Computed values

Q: What does WC give for Sn2Ga4La3 [C2/m, No. 12]?
A: The electronic density of states near the Fermi level (within about 0.2 eV) is 0.358 states/eV per atom.